Computed values

Q: What does PBEsol give for C replacing N (site 2 of 2) in β-Si3N4 (1 in every 16 substituted) (remark: doubtful: it includes the strain energy of another functional's geometry)?
A: The substitutional energy is 3.71 eV.

Task: estimate the PW91 result for NiSi (010) in Pmmn (film 4.9 angstroms in thickness) (remark: doubtful: it includes the strain energy of another functional's geometry).
Answer: γ_surf 1.59 J/m2

Task: estimate the PBE result for I replacing Se (site 2 of 5) in Hg2Cd4SSe5 in P3m1 (1 in every 15 substituted).
Answer: cell parameter a 4.415 angstrom, c lattice constant 21.54 angstrom, mean distance between the dopant and its 4 nearest neighbours 3.090 angstrom and atomic volume change ΔΩ/Ω0 2.482 %

Q: What does PBEsol give for NiBaS2 (100) in P4/nmm (film 6.5 angstroms in thickness)?
A: The γ_surf is 0.74 J/m2.

Q: What does HSE06@PBE give for GeSiO4 (010) in P21/c (film 8.6 angstroms in thickness)?
A: The calculated Eg^dir is 4.892 eV.

Task: estimate the PBEsol result for AlInO3 (100) in C2/m (film 18.9 angstroms in thickness).
Answer: calculated Eg^dir 2.580 eV

Task: estimate the r2SCAN result for HgZnSTe (11-20) in P3m1 (film 4.3 angstroms in thickness).
Answer: ionization energy 5.97 eV

Q: What does PBE+D3(BJ) give for an atomically thin sheet of TiHfS2Se2 in P2/m (1-layer)?
A: The average nearest-neighbor distance is 2.504 angstrom, the vertical height h between the lowest and highest atoms is 3.277 angstrom, the cell parameter a is 3.547 angstrom and the cell parameter along the b axis is 6.161 angstrom.

Task: estimate the PET-OMat-S (machine-learned potential) result for Al4GaInSc6N12 in P-1.
Answer: atomic volume 10.5 Å3/atom

Task: estimate the PBE result for Ta3In in Fm-3m.
Answer: D(E) averaged from about 0.4 eV below to about 0.4 eV above EF 0.806 states/eV per atom, direction-averaged Drude plasma frequency 2.349 eV and bulk resistivity × MFP, directional mean 27.11 10⁻¹⁶ Ω m²

Task: estimate the MACE-MPA-0 (machine-learned potential) result for LaSbOSe2 (100) in P4/nmm (film 8.1 angstroms in thickness).
Answer: γ_surf 0.40 J/m2

Task: estimate the HSE06@PBE result for C substituting for N (site 3 of 4) in Ge3N4 in P31c (1 in 16).
Answer: calculated largest eigenvalue gap in the neighborhood of the Fermi level 1.970 eV, calculated HOMO-LUMO gap 1.970 eV, total spin moment per cell 1 Bohr magnetons and maximum local spin moment 0.249 Bohr magnetons

Task: estimate the HSE06 result for hexagonal-diamond Ge.
Answer: calculated electronic band gap 0.43 eV

As measured, undoped Ge0.8Si0.2 (alloy, Fd-3m) has a band gap of 0.86 eV (single crystal).
Task: estimate the r2SCAN result for Bi replacing Ge (site 2 of 4) in Ge4Si in C2/m (1 in every 24 substituted).
Answer: calculated largest eigenvalue gap in the neighborhood of the Fermi level 0.223 eV and calculated HOMO-LUMO gap 0.000 eV

Q: What does PBEsol give for CsBSe3 (001) in P21/c (film 8.9 angstroms in thickness)?
A: The electron affinity is 2.92 eV.

Q: What does PET-OMat-S (machine-learned potential) give for a neutral Se interstitial in Cd4Zn2S3Se3 in P3m1 (36-atom cell, from the pure elements)?
A: The defect formation energy is 1.43 eV.